First-principles data

Pd at the Σ3 (112)[1-10] symmetric tilt grain boundary in fcc Rh, one solute atom per 0.71 nm²
functional: DFT (PBEsol)
remark: the same calculation in r2SCAN missed its lab check
segregation energy at the most stable site, relative to a substitutional site in bulk Rh (negative = favorable segregation): -0.18 eV